At the PBE0-D4//rev-vdW-DF2 level, solid C3H9Cl3N2Si (SMILES CN(C)N(C)[Si](Cl)(Cl)Cl) (molecular crystal, space group P21/c, 4 formula units per primitive cell) (remark: the same calculation in rev-vdW-DF2 missed its lab check on differences between like compounds; melting and decomposition are ignored) shows a log₁₀(P_sat/Pa) at -25 °C of 0.8, a log₁₀(P_sat/Pa) at 25 °C of 3.2, a log₁₀(P_sat/Pa) at 75 °C of 4.9 and a T_sub(P_vap = 1 Torr) of 274 K.

According to DFT-r2SCAN, an O atom (bonded to 3 In; 2.98 Å from the defect) at an O vacancy (charge 0; the missing O was bonded to 1 In and 3 Zn; nearest metals Zn at 1.5 Å, Zn at 1.7 Å, Zn at 1.7 Å, Zn at 2.7 Å and In at 3.0 Å) in amorphous InZnO_x (In/Zn = 1/1) (remark: such values missed their lab check; a learned potential made the glass; it may ionize in a larger cell; includes a lasting rearrangement of the glass) has a C_Q(¹⁷O) of 4.05 MHz and an electric field gradient asymmetry parameter of 0.54.

According to r2SCAN+rVV10, a free-standing ZrO2 slab (parent phase: polar orthorhombic Pca21, orientation: (010), cation layers: 4) (polar axis c, with 2 × (O replaced by 2 F) on each face per 27 Å² cell) (remark: not checked against measurements; it may have no barrier to the lower form; only metastable; the k-mesh can miss a band edge) has an EA (bulk band edge, higher-vacuum-level surface) of 5.36 eV and a depth of the bulk conduction band minimum below vacuum on the lower-vacuum-level side of 3.60 eV.

According to DD-RSH-CAM, F incorporated on the O sublattice in monoclinic HfO2 (space group No. 14) (on the 4e site with 3 Hf + 1 O neighbours at a mean 2.19 Å) (remark: a charge may not be stable; this method missed its lab check on levels) has an E_ZPL (hole capture, initial charge 0) of 6.28 eV, a Franck-Condon shift d_FC for capture of a hole by a center of charge 0 of 1.09 eV, an avg. phonon energy (h⁺ capture at q = 0) of 66 meV, a lower limit on the Huang–Rhys factor for hole capture by a center of charge 0 of 16.6, a classical barrier for nonradiative hole capture in charge state 0 of 6.17 eV and an emission peak energy for radiative hole capture in charge state 0 of 5.19 eV.